Cl<sub>2</sub>Se<sub>16</sub>Sn<sub>9</sub> [C2/m, monoclinic], close pair by r²SCAN+D3(BJ) -> minimum distance between the two chlorine atoms 3.779 Å